{"formula": "Si2CGe(100) slab", "sg": "No. 31", "case": "9.7 Å thick film", "xc": "PBEsol", "mean NN distance [Å]": 2.001, "extent of the slab's atomic coordinates along the surface normal [Å]": 9.719, "shortest interatomic distance [Å]": 1.789}
{"formula": "CrFe2", "sg": "P-3m1", "case": "(10-10) surface, 10.3 Å film", "xc": "PBEsol", "mean NN distance [Å]": 2.361, "extent of the slab's atomic coordinates along the surface normal [Å]": 8.964, "shortest interatomic distance [Å]": 2.319}